formula	symmetry	case	theory	result
LaAg(IO3)4	Cc	-	hybrid DFT (HSE06)	theoretical smallest direct gap 3.99 eV; theoretical band gap with SOC 3.86 eV
Ti5CuSb3	P63/mcm	(11-22) surface	DFT (r2SCAN)	WF 4.0 eV